First-principles data

Q: What does MACE-MPA-0 (machine-learned potential) give for Ge1 Pb3 Sn2 (Imm2, No. 44)?
A: The formation energy is 0.22 eV/atom.

Task: estimate the DFT (PBEsol) result for a neutral Mo vacancy in Hf2NbMoN4 (P-6m2) (32-atom cell, from the pure elements).
Answer: formation energy 0.47 eV

Q: What does HSE06@PBE give for the (010) surface of lead hafnium sulfide PbHfS₃ (Pnma, No. 62) (5.7 Å thick)?
A: The ionization energy is 6.39 eV.

Task: estimate the DFT-LDA result for the (0001) surface of tantalum silicide TaSi (P6₃/mmc, No. 194) (19.7 Å thick).
Answer: surface energy 1.55 J/m2